Simulation summary

compound, symmetry, case, functional, result
MgSc2In, "C2/m, no. 12", -, LAK, average DOS within approximately ±0.4 eV of the Fermi level 0.741 states/eV per atom
PdAg, "Fddd, no. 70", -, GGA-PBEsol, average DOS within approximately ±0.4 eV of the Fermi level 0.600 states/eV per atom
B12SiC, R3m, -, HSE, average DOS within approximately ±0.4 eV of the Fermi level 0.143 states/eV per atom; max. Γ phonon freq. (computed cell) 1124 cm⁻¹
ZrTiTa2Mo6, "Amm2, no. 38", -, GGA-PBEsol, average DOS within approximately ±0.4 eV of the Fermi level 0.843 states/eV per atom; shear modulus (VRH average) 76.35 GPa; Hill-averaged Young's modulus 204.9 GPa; max. Γ phonon freq. (computed cell) 281.1 cm⁻¹; energy relative to the composition-weighted average of TiTaMo3 and ZrTaMo3 in their Fmm2 forms 3.917 meV/atom; isotropic Poisson ratio (VRH) 0.342
ordered Au2Te0.5Se0.5, "P4mm, no. 99", -, vdW-DF3-opt1, average DOS within approximately ±0.4 eV of the Fermi level 0.065 states/eV per atom; shear modulus (VRH average) 13.88 GPa; Hill-averaged Young's modulus 36.53 GPa; C11 83.66 GPa; C12 29.97 GPa; C13 19.21 GPa
HfZr2As4, "I-42d, no. 122", -, LDA, average DOS within approximately ±0.4 eV of the Fermi level 0.258 states/eV per atom
Re2S2TeSe, "Imm2, no. 44", -, GGA-PBEsol, average DOS within approximately ±0.4 eV of the Fermi level 0.199 states/eV per atom; shear modulus (VRH average) 48.91 GPa; Hill-averaged Young's modulus 123.8 GPa; max. Γ phonon freq. (computed cell) 457.5 cm⁻¹; energy relative to the composition-weighted average of ReSTe and ReSSe in their F-43m forms 11.68 meV/atom; isotropic Poisson ratio (VRH) 0.265
Pb3Hg5S6Se2, "P3m1, no. 156", in the Cd3Hg5S6Se2 lattice, r²SCAN, average DOS within approximately ±0.4 eV of the Fermi level 0.120 states/eV per atom
In3Al2SbTe6, "C2/m, no. 12", -, r²SCAN, average DOS within approximately ±0.4 eV of the Fermi level 0.232 states/eV per atom; shear modulus (VRH average) 17.36 GPa; Hill-averaged Young's modulus 44.57 GPa; max. Γ phonon freq. (computed cell) 226.2 cm⁻¹; energy relative to the composition-weighted average of InSbTe2 and InAlTe2 in their R-3m forms 11.94 meV/atom; isotropic Poisson ratio (VRH) 0.284
ZrPdZn2, "Imm2, no. 44", -, HSE, average DOS within approximately ±0.4 eV of the Fermi level 0.353 states/eV per atom
Sc2Au3Ag, "P4mm, no. 99", -, GGA-PBEsol, average DOS within approximately ±0.4 eV of the Fermi level 0.351 states/eV per atom
ScCdSn, Cmcm, -, r²SCAN, average DOS within approximately ±0.4 eV of the Fermi level 0.449 states/eV per atom; max. Γ phonon freq. (computed cell) 197.8 cm⁻¹
ordered Fe2Sb0.75As0.25, "I4mm, no. 107", -, GGA-PBEsol, average DOS within approximately ±0.4 eV of the Fermi level 0.916 states/eV per atom; spin polarisation near the Fermi level -23.84 %; shear modulus (VRH average) 35.79 GPa; Hill-averaged Young's modulus 95.51 GPa; max. Γ phonon freq. (computed cell) 289.3 cm⁻¹; maximum local spin moment 2.479 μ_B
NiSi2, "Fm-3m, no. 225", -, GGA-PBEsol, average DOS within approximately ±0.4 eV of the Fermi level 0.277 states/eV per atom
CrMo2Ir6Zn3, Cmmm, -, GGA-PBEsol, average DOS within approximately ±0.4 eV of the Fermi level 0.586 states/eV per atom; shear modulus (VRH average) 133.7 GPa; Hill-averaged Young's modulus 343.8 GPa; max. Γ phonon freq. (computed cell) 255.3 cm⁻¹; energy relative to the composition-weighted average of MoIr2Zn and CrIr2Zn in their P4/mmm forms 8.284 meV/atom; isotropic Poisson ratio (VRH) 0.286
TaMo3Se7Te, P3m1, at 1.5 GPa, BEEF-vdW, average DOS within approximately ±0.4 eV of the Fermi level 0.269 states/eV per atom